With HSE06 hybrid DFT, we obtain for Pb on Hf's site in 1T-HfS2 (P-3m1) (remark: a charge may not be stable) a 300 K emission peak width (FWHM) for capture of a VBM hole by the -2 charge state of 0.36 eV. Calculations on Nb<sub>Al</sub> in ordered Ga<sub>0.125</sub>Al<sub>0.875</sub>N (Cm) (an ordered alloy, on the 4b site with 4 N neighbours at a mean 1.89 Å) with HSE06 hybrid DFT yield a 300 K emission peak width (FWHM) for capture of a VBM hole by the +1 charge state of 0.64 eV. Calculations on Pd<sub>Ga</sub> in zincblende GaP (F-43m) with HSE06 hybrid DFT yield a 300 K emission peak width (FWHM) for capture of a VBM hole by the -2 charge state of 0.26 eV. With HSE06 hybrid DFT, we obtain for Ba<sub>Al</sub> in YAl<sub>3</sub>N<sub>4</sub> (Cm) (an ordered alloy, on the 2a site with 4 N neighbours at a mean 1.96 Å) (remark: not checked against measurements) an emission bandwidth at 300 K for electron capture by a center of charge 0 of 0.57 eV. With DD-RSH-CAM, we obtain for Rh<sub>Al</sub> in zincblende AlP an emission bandwidth at 300 K for electron capture by a center of charge +1 of 0.32 eV. With HSE06 hybrid DFT, we obtain for Sb on Mg's site in MgZnSe2 (P-4m2) (an ordered alloy) a 300 K emission peak width (FWHM) for capture of a VBM hole by the 0 charge state of 0.48 eV. Calculations on Pt<sub>Ga</sub> in ordered Ga<sub>0.25</sub>Al<sub>0.75</sub>P (P-43m) (an ordered alloy) with DD-RSH-CAM yield a 300 K emission peak width (FWHM) for capture of a VBM hole by the -1 charge state of 0.30 eV. Calculations on Pb<sub>Al</sub> in ordered Ga<sub>0.75</sub>Al<sub>0.25</sub>P (P-43m) (an ordered alloy) with HSE06 hybrid DFT (remark: this method missed its lab check on levels) yield a 300 K emission peak width (FWHM) for capture of a VBM hole by the 0 charge state of 0.30 eV. With HSE06 hybrid DFT, we obtain for Cr<sub>i</sub> in ordered In<sub>0.5</sub>Al<sub>0.5</sub>P (P-4m2) (remark: a lower state may be missing; a less sure level; a charge may not be stable; this method missed its lab check on levels) an emission bandwidth at 300 K for electron capture by a center of charge +2 of 0.26 eV. Calculations on I<sub>Sb</sub> in ordered AlSb<sub>0.75</sub>As<sub>0.25</sub> (P-43m) (an ordered alloy) with HSE06 hybrid DFT (remark: a charge may not be stable) yield a 300 K emission peak width (FWHM) for capture of a VBM hole by the +1 charge state of 0.41 eV. Calculations on Cr<sub>Zn</sub> in ordered Mg<sub>0.125</sub>Zn<sub>0.875</sub>Se (F-43m) (an ordered alloy, on the 4b site with 4 Se neighbours at a mean 2.47 Å) with HSE06 hybrid DFT (remark: this method missed its lab check on levels) yield an emission bandwidth at 300 K for electron capture by a center of charge +1 of 0.33 eV. Calculations on Ta<sub>Si</sub> in hafnon (HfSiO<sub>4</sub>) with DD-RSH-CAM (remark: this method missed its lab check on levels) yield a 300 K emission peak width (FWHM) for capture of a VBM hole by the 0 charge state of 0.80 eV.